Calculated properties

Q: What does r2SCAN+rVV10 give for the (11-22) surface of Rh3InBi2 (P63/mcm)?
A: The work function Φ is 4.29 eV.